Calculated properties

Task: estimate the transition-state theory on rev-vdW-DF2//r2SCAN+rVV10 result for the reaction Si-H* + GaMe3 → Si-GaMe2* + CH4 (ligand exchange on a hydrogen-ended surface) on Si(111) slab whose topmost Si atoms each carry one H (lateral cell size 1.15 nm²) (remark: not checked against measurements).
Answer: log10 of the barrier-crossing rate in s⁻¹ per vacant site from the gas phase at 100 °C and 1 Torr -9.9, log10 of the barrier-crossing rate in s⁻¹ per vacant site from the gas phase at 200 °C and 1 Torr -7.8, log10 of the barrier-crossing rate in s⁻¹ per vacant site from the gas phase at 300 °C and 1 Torr -6.3, log10 of the barrier-crossing rate in s⁻¹ per vacant site from the gas phase at 400 °C and 1 Torr -5.3, log10(kf/s⁻¹) at 100 °C starting from the adsorbed pre-reaction complex -3.1 and log10(kf/s⁻¹) at 200 °C starting from the adsorbed pre-reaction complex 0.0

Task: estimate the transition-state theory on ωB97M-V//r2SCAN+rVV10 with a CCSD(T) cluster correction result for the reaction O-Sn(NMe2)3* + NH2 → O-Sn(NMe2)2(NMeCH2)* + NH3 (hydrogen abstraction by a radical; following O-H* + Sn(NMe2)4 → O-Sn(NMe2)3* + HNMe2; the grafted Sn is bonded to one O of the surface) on silanol-terminated SiO2(101) in the α-cristobalite structure, αOH = 4.9 OH/nm² (single silanols only) (lateral cell area of 1.63 nm²) (remark: not checked against measurements; a lower path may exist; depends on whether the radical takes a hydrogen bond).
Answer: log10 r (r in s⁻¹ per free site), from the gas phase at 1 Torr and 100 °C 0.8, log10 r (r in s⁻¹ per free site), from the gas phase at 1 Torr and 200 °C 1.3, log10 r (r in s⁻¹ per free site), from the gas phase at 1 Torr and 300 °C 1.6 and log10 r (r in s⁻¹ per free site), from the gas phase at 1 Torr and 400 °C 1.9

Task: estimate the transition-state theory on HSE06-D3(BJ)//r2SCAN+rVV10 result for the reaction SiHCl3(g) → SiHCl2* + Cl* (dissociative adsorption) at two bonded surface atoms (bare Ge and bare Ge) on H-covered Si(110) surface, apart from the reacting sites (lateral cell area of 1.25 nm²) (remark: r2SCAN+rVV10 missed its lab check on barriers).
Answer: log10 r (r in s⁻¹ per free site), from the gas phase at 1 Torr and 400 °C 0.9, log10 r (r in s⁻¹ per free site), from the gas phase at 1 Torr and 600 °C 0.9, log10 r (r in s⁻¹ per free site), from the gas phase at 1 Torr and 800 °C 1.0, log10 r (r in s⁻¹ per free site), from the gas phase at 1 Torr and 1000 °C 1.1, lg(k/s⁻¹), adsorbed state → TS, at 400 °C 8.4 and lg(k/s⁻¹), adsorbed state → TS, at 600 °C 9.1

Q: What does transition-state theory on rev-vdW-DF2//r2SCAN+rVV10 give for the reaction AsH3(g) → AsH2* + H* (dissociative adsorption) at the two atoms of one dimer (bare Ge and bare Ge) on clean Ge(001)-2×1 (2.56 nm² cell) (remark: r2SCAN+rVV10 missed its lab check on barriers)?
A: The log10 r (r in s⁻¹ per free site), from the gas phase at 1 Torr and 300 °C is 1.2, the log10 r (r in s⁻¹ per free site), from the gas phase at 1 Torr and 400 °C is 1.4, the log10 r (r in s⁻¹ per free site), from the gas phase at 1 Torr and 500 °C is 1.5, the lg(k/s⁻¹), adsorbed state → TS, at 300 °C is 6.7, the lg(k/s⁻¹), adsorbed state → TS, at 400 °C is 7.5 and the lg(k/s⁻¹), adsorbed state → TS, at 500 °C is 8.2.